| formula | space group | functional | result |
|---|---|---|---|
| Ba₆PtIn₂O | #225 | r²SCAN | site-resolved magnetic moment (In) 0.39 μ_B |
| LaTa₂Fe₃ | #123 | r²SCAN | site-resolved magnetic moment (La) -0.16 μ_B; site-resolved magnetic moment (Ta) -0.10 μ_B |
| Y4Co2Zn3 | P2/m | r²SCAN | site-resolved magnetic moment (Co) 1.25 μ_B |
| TlCrS₂ | #160 | r²SCAN | site-resolved magnetic moment (Cr) 2.82 μ_B |
| MoCrNiRh | #47 | r²SCAN | site-resolved magnetic moment (Mo) -0.74 μ_B; site-resolved magnetic moment (Cr) 2.20 μ_B; site-resolved magnetic moment (Ni) -0.30 μ_B; site-resolved magnetic moment (Rh) -0.10 μ_B |
| BaGd₂Cl₈ | #12 | r2SCAN+rVV10 | site-resolved magnetic moment (Gd) 6.97 μ_B |
| U₂S₃I₂ | #12 | r2SCAN+rVV10 | site-resolved magnetic moment (U) 1.91 μ_B; site-resolved magnetic moment (I) -0.05 μ_B |
| PuAsOSe₂ | #49 | r²SCAN | site-resolved magnetic moment (Pu) 4.21 μ_B |